Calculated properties

compound & symmetry & system & theory & remark & result \\
\hline
a-InZnO (In:Zn = 1:1) & - & O atom (bonded to 3 In; 3.02 Å from the defect) at an O vacancy holding one H (charge +1; as H on metal; the missing O was bonded to 1 In and 2 Zn; nearest metals Zn at 1.8 Å, Zn at 1.9 Å, In at 2.4 Å, In at 3.4 Å and Zn at 3.5 Å) & r2SCAN & not checked against measurements; a learned potential made the glass; without the cell's charged background, about 0.2 eV higher per unit of positive charge; with the core hole its sign may differ & initial-state O 1s core-level shift (CLS) from the mean O binding energy in the defect-free film -0.24 eV; change in the atom's initial-state O 1s binding energy on introducing the defect -0.01 eV \\
gaseous GaH3(C2H4) & - & name: (ethylene)trihydridogallium & binary-encounter-Bethe (BEB) theory on G0W0 levels//ωB97X-D3(BJ) & this method missed its lab check & peak total electron-impact ionisation cross-section 9.96 Å² \\
P21/c monoclinic phase of ZrO$_{2}$ with Sn dopants occupying 6.25% of cation sites & - & epitaxially strained to the (111) plane of the polar phase at 0% biaxial strain, in its own lowest-energy orientation, single Zr$_{30}$Sn$_{2}$O$_{64}$ SQS & r²SCAN+rVV10 & the monoclinic phase is strongly distorted & ECN of Sn 5.9; average bond length of Sn 2.072 Å; ECN of Zr 6.2; average bond length of Zr 2.129 Å; ECN of O 3.2; average bond length of O 2.129 Å \\
As substituting for Ga near the interface between Al$_{2}$O$_{3}$ and As-terminated In$_{0.5}$Ga$_{0.5}$As(001) & - & d = 5.5 Å into In$_{0.5}$Ga$_{0.5}$As, interface 1: upper As-term. In$_{0.5}$Ga$_{0.5}$As(001)/Al$_{2}$O$_{3}$ & r2SCAN & one site in one model; shallow levels aren't counted & equilibrium trap charge state with the Fermi level at E$_{v}$ of In$_{0.5}$Ga$_{0.5}$As 1 e; stable charge q at the In$_{0.5}$Ga$_{0.5}$As conduction-band edge Fermi level position 0.00 e \\
amorphous indium gallium zinc oxide with an atomic ratio of In:Ga:Zn = 2:1:1 & - & In atom (with a share of the trapped electrons; neighbours O at 2.11, 2.18, 2.24, 2.33 and 2.38 Å; nearest metal Ga at 2.65 Å; 1.95 Å from the defect) at an O vacancy with one H 2.9 Å away (charge -1; as H on metal; the missing O was bonded to 2 In, 1 Ga and 1 Zn; the metals nearest to the vacant site are Ga at 1.6 Å, In at 1.9 Å, Zn at 2.3 Å, In at 2.3 Å and Zn at 3.0 Å) & r2SCAN & not checked against measurements; a learned potential made the glass; it may ionize in a larger cell; metals trap two of the electrons, and in HSE06 such forms are almost never as stable as charge +1; without the cell's charged background, about 0.2 eV higher per unit of positive charge; with the core hole its sign may differ & initial-state In 1s core-level shift (CLS) from the mean In binding energy in the defect-free film -0.12 eV; change in the atom's initial-state In 1s binding energy on introducing the defect 0.25 eV \\
amorphous SiO$_{2}$ with a surface OH density of 4.1 nm⁻² & - & band of the umbrella of CH3 bonded to O (2 modes per cell) at the reacting site after the step O-H* + O-Hf(OMe)3* → (O)2Hf(OMe)2* + MeOH (earlier: Hf(OMe)4 monomer binds at O-H and loses OMe as MeOH), cell covering 1.5 square nanometres & PBEsol & not checked against measurements; one small patch, and a learned potential made the glass; the product may have lower forms & IR intensity per cell with the field normal to the surface 1.5 km/mol \\
S_Cu at the θ-CuAl$_{2}$(001)/TiN(001) CSL interface with Al termination of the θ-CuAl$_{2}$ & - & one impurity atom per 0.72 nm², near-coincidence match of 1:4 surface cells, in-plane rotation 0°, misfit accommodated by straining TiN 0.3% and 0.3% & PBEsol & not checked against measurements; an idealized interface, with no sites tried inside the TiN; the solute relaxes over 1 Å off that site & segregation energy from its most stable form, off the lattice sites beside an empty Cu site, in bulk CuAl2 (negative if bound) (most stable site) -0.68 eV \\
bare C54-TiSi2(001) & - & recoil ejection of Si from the surface, kick along the outward normal to the Si atom, which has 4 Si-Ti and 3 Si-Si bonds to the surface and is outermost, 1.57 nm² cell at 0 K, one trajectory after a recoil of 5.949 eV & r²SCAN molecular dynamics & - & normal component of the Si kinetic energy after 80.44 fs 0.83 eV; normal component of the Si kinetic energy after 107.01 fs 0.45 eV; normal component of the Si kinetic energy after 138.81 fs 0.25 eV \\
a-InZnO (In:Zn = 2:1) & - & H atom (neighbours In at 1.81 Å (which has 4 O), In at 2.02 Å (3 O); nearest O at 2.45 and 2.69 Å) at an O vacancy with one H 2.7 Å away (charge 0; as H on metal; the missing O was bonded to 3 In; the metals nearest to the vacant site are In at 1.7 Å, Zn at 2.4 Å, In at 2.5 Å, Zn at 2.5 Å and Zn at 3.2 Å) & LAK on r²SCAN geometries & a learned potential made the glass; the structure isn't a minimum in HSE06; it may ionize in a larger cell; this form is never the stable one in HSE06 & local s spin magnetization inside the PAW sphere 0.044 electrons \\
unsupported ultrathin film of rutile-phase TiO$_{2}$ (P42/mnm) consisting of 6 cation planes parallel to (110) & - & 1 Ge (on Ti) per 38 Å² 2×1 cell, clean faces, dopants at the film centre & PBEsol on r²SCAN+rVV10 geometries & not checked against measurements & solution energy (taking up rutile GeO2 and giving off rutile TiO2) 0.284 eV per Ge; size of the change in the vacuum-level discontinuity caused by doping 0.02 eV \\
adsorbate-free β-Si$_{3}$N$_{4}$(10$\bar{1}$0) & - & surface N atom (bonded to 3 Si; 2.0 Å below the adsorbate-free surface's top heavy atom) beside reacted BCl3 (split into BCl2 (on N) and Cl (on Si)), adsorbate coverage of 0.76 per nm² & r²SCAN ΔSCF on r²SCAN+rVV10 geometries & its lab check passed, but had no case like this; other products may be lower & N 1s BE (vs. E$_{vac}$ of the adsorbate-free surface, one-point calibration to experiment) 403.49 eV; N 1s chemical shift referenced to the substrate's own N 1s line -0.03 eV; N 1s core-level shift excluding final-state screening, relative to the same line of the substrate 0.15 eV; final-state relaxation term in BE(N 1s) − BE(substrate N 1s) -0.18 eV \\
amorphous indium gallium zinc oxide with an atomic ratio of In:Ga:Zn = 2:1:3 & - & O atom (bonded to 2 In, 1 Ga and 1 Zn; 3.07 Å from the defect) at an O vacancy holding one H (charge +1; as H on metal; the missing O was bonded to 2 In and 2 Zn; nearest metals Zn at 2.0 Å, In at 2.3 Å, In at 2.3 Å, Zn at 3.0 Å and Zn at 3.1 Å) & r2SCAN & not checked against measurements; a learned potential made the glass; without the cell's charged background, about 0.2 eV higher per unit of positive charge; with the core hole its sign may differ & initial-state O 1s core-level shift (CLS) from the mean O binding energy in the defect-free film 0.27 eV; change in the atom's initial-state O 1s binding energy on introducing the defect 0.19 eV \\
a parallel bilayer of CdI2-type ZnBr2 on GaSe sliding from AbbA BcA to AbbA CaB stacking & - & sites lettered from the bottom, anions in capitals, strained to a common lattice & LDA & not checked against measurements; the LDA lacks long-range dispersion & interlayer binding energy (in AbbA BcA stacking) 8.12 meV/Å² \\
a-GaZnO (Ga:Zn = 1:5) & - & O atom (bonded to 1 Ga and 3 Zn; 2.86 Å from the defect) at interstitial H (charge -1; as H on metal; nearest metals Zn at 1.6 Å, Zn at 1.8 Å, Zn at 3.1 Å, Zn at 3.2 Å and Ga at 3.3 Å) & HSE06 on r²SCAN geometries & such values missed their lab check; a learned potential made the glass; usually not the lowest form at this charge & ¹⁷O quadrupole coupling constant (C_Q) 2.57 MHz \\
a-GaZnO (Ga:Zn = 1:1) & - & Zn atom (bonded to 4 O; 3.70 Å from the defect) at an O vacancy with one H 2.8 Å away (charge -1; as H on metal; the missing O was bonded to 2 Ga and 1 Zn; the metals nearest to the vacant site are Ga at 1.5 Å, Zn at 1.9 Å, Ga at 2.1 Å, Zn at 3.3 Å and Ga at 3.4 Å) & r2SCAN & not checked against measurements; a learned potential made the glass; metals trap two of the electrons; without the cell's charged background, about 0.2 eV higher per unit of positive charge; with the core hole its sign may differ & initial-state Zn 1s core-level shift (CLS) from the mean Zn binding energy in the defect-free film 0.01 eV; change in the atom's initial-state Zn 1s binding energy on introducing the defect -0.12 eV \\
amorphous indium gallium zinc oxide with an atomic ratio of In:Ga:Zn = 2:3:1 & - & Ga atom (neighbours O at 1.86, 1.89, 1.93 and 2.17 Å; H at 1.65 Å; nearest metal Ga at 3.16 Å; 1.65 Å from the defect) at an O vacancy holding one H (charge 0; as H on metal; the missing O was bonded to 2 In and 2 Ga; nearest metals Ga at 2.0 Å, Ga at 2.0 Å, In at 2.5 Å, In at 2.5 Å and In at 3.5 Å) & r2SCAN & not checked against measurements; a learned potential made the glass; this method's Ga and In couplings were 30 to 70% too small in two measured radicals; the isotropic part lacks core polarization; this form is never the stable one in HSE06 & isotropic hyperfine coupling a$_{iso}$ of gallium-69 302 MHz; principal value of A(⁶⁹Ga) with the smallest magnitude 288 MHz; principal ⁶⁹Ga hyperfine coupling constant of intermediate magnitude 289 MHz; gallium-69 principal hyperfine parameter A of largest magnitude 329 MHz \\
aqueous [TeOCl(OH)$_{2}$(H$_{2}$O)]⁻ ion & - & distorted tetragonal pyramidal, singlet & ωB97M-V/SMD//B3LYP-D4 with no outer waters & - & HOMO energy -9.218 eV; E(LUMO) (may correspond to a diffuse state) 0.649 eV; continuum solvation free energy ΔG$_{solv}$ -333.2 kJ/mol; electric dipole moment with respect to the center of mass 11.95 D \\
ordered inverse spinel dizinc stannate & P4$_{1}$22, No. 91 & interstitial silver atom & DD-RSH-CAM & a lower state may be missing; less sure for a partly filled d or f shell; the host's gap may be too wide; this method missed its lab check & (2+/+) charge transition level above the VBM 1.77 eV; (2+/+) charge transition level below the CBM 3.01 eV \\
Al(CH$_{3}$)$_{3}$* → Al(CH$_{3}$)$_{2}$* + CH$_{3}$* on CH$_{3}$-precovered (7.8 nm⁻²) Al/Ir-terminated IrAl(110) & - & 1.02 nm² of surface per periodic cell & optB88-vdW//rev-vdW-DF2 & the same calculation in rev-vdW-DF2 missed its lab check on clean surfaces' barriers; the surface itself rearranges; the layer rearranges into a higher form than its reference, and a lower one may exist; getting through the layer probably has a higher barrier; no saddle was found on the path & maximum energy along the proposed reaction path, relative to the gas-phase reactant 1.23 eV \\
Ga7AlAs8 & F-43m & Ta on Al's site, an ordered alloy & DD-RSH-CAM & a charge may not be stable & max. stable charge state q 2 e \\
RuAl(110)/FE-Hf$_{0.5}$Zr$_{0.5}$O$_{2}$(001) (Pca2_1)/RuAl(110) junction at zero bias (short circuit) & - & idealized single-domain stack with sharp interfaces, ordered alloy film of 10 cation planes, its in-plane lattice imposed on RuAl (CsCl prototype), polarization taken as the change from cubic fluorite & RPBE on r²SCAN+rVV10 geometries & the same calculation in HSE06 missed its lab check & n-type SBH (polarization away from the interface) 1.45 eV; electron Schottky barrier height with polarization pointing toward the interface 1.51 eV; p-type SBH (polarization away from the interface) 2.70 eV; p-type Schottky barrier with polarisation pointing towards the interface 2.64 eV \\
gaseous acac & - & name: the neutral radical of the acetylacetonato ligand & binary-encounter-Bethe (BEB) theory on G0W0 levels//ωB97X-D3(BJ) & this method missed its lab check & peak total electron-impact ionisation cross-section 14.8 Å² \\
bilayer of CdI$_{2}$-type ZnBr$_{2}$ on SnS$_{2}$ with parallel layers in AbC/BcA stacking & - & sites labeled bottom to top, uppercase for anions and lowercase for cations, strained to the same lattice parameter & LDA & not checked against measurements & ΔE relative to AbC AbC stacking 8.06 meV per unit cell; interlayer distance between facing atomic planes 3.059 Å; electrostatic potential of the top vacuum region relative to the bottom one 117.8 mV; interlayer shear mode frequency in the rigid-layer approximation 14.8 cm^-1; LB mode frequency (rigid-layer approximation) 30.2 cm^-1 \\
InAlP2 & P-4m2 & interstitial B, in the growth that favours it most, with chemical potentials relative to the elements of -0.25 eV for B & r²SCAN with HSE06 band edges & a lower state may be missing; not checked against measurements & charge-state -3 formation energy (E$_{F}$ at the VB maximum) 10.97 eV; formation energy with the Fermi level at midgap 3.89 eV \\